First-principles data

Crystal  Symmetry  Method  Result
Bi1 Li1 O3  No. 167  DFT (PBEsol)  a 5.404 Å; cell length c 14.22 Å; volumetric mass density 7.308 g/cm³; average nearest-neighbour interatomic distance 1.952 Å; mean bond length at the Li site for 3-fold coordination 1.912 Å
Hf2 Nb1 O16 Ta1 Ti4  No. 44  DFT (PBEsol)  maximum atom-resolved spin moment 0.361 μ_B; formation energy referenced to the Cmm2 phases of HfNbTi2O8 and HfTaTi2O8 -1.998 meV/atom